DFT results

We ran HSE06 ΔSCF on r2SCAN+rVV10 geometries on a surface In atom (bonded to 5 O, and to Cl of the adsorbate; 1.3 Å below the adsorbate-free surface's top heavy atom) beside reacted TaCl5 (split into Cl4Ta (on In and O) and Cl (on In)) on pristine bixbyite-type In$_2$O$_3$(111) (coverage 0.56 per nm²) (remark: its lab check passed, but had no case like this; other products may be lower) and found that its In 3d5/2 binding energy shift relative to the substrate peak is 0.53 eV.